formula	system	method	remark	result
amorphous Al3O3N	reaction Al-N + HCl → Al-Cl + H-N of one molecule with one Al-N bond, at one 1.84 Å bond picked as typical, with the attacked Al bonded to 1 O and 3 N, and the leaving N to 4 Al at angles of 102°, 107° and 118° to the bond	r²SCAN+rVV10	this method missed its lab check on reaction energies; a learned potential made the glass; other bonds change too; the search is unsure in glasses with a metal; the molecule falls apart with no barrier; the attacked bond doesn't fully break; includes a lasting rearrangement of the glass	free energy change of the reaction at 25 °C with every gaseous species at 1 bar 2.86 eV; free energy change of the reaction at 400 °C with every gaseous species at 1 bar 3.50 eV; free energy change of the reaction at 900 °C with every gaseous species at 1 bar 4.32 eV
α-Al2O3(0001) slab with a fluorinated surface holding 10.2 F per nm²	reaction Al* + 3 F* + DME(g) → Al vacancy + AlF3(DME)(g) (DME = 1,2-dimethoxyethane) at a top Al atom (originally bonded to 3 F and 3 O), 1.37 nm² supercell with the surface rebuilt	HSE06-D3(BJ)//r²SCAN+rVV10	not checked against measurements; the surface has many rebuilt forms, and lower ones may exist	overall reaction energy per atom removed 2.99 eV